Calculated properties

r²SCAN gives 211 MAX phase vanadium aluminum carbide (uniaxial strain ∥ [112̄0]: -3%, transverse dimensions constant) an avg. NN distance rNN of 2.167 Å, a distance from carbon to the closest atom in its first coordination shell of 1.989 Å and a maximum distance from C to its first-shell neighbors of 2.009 Å.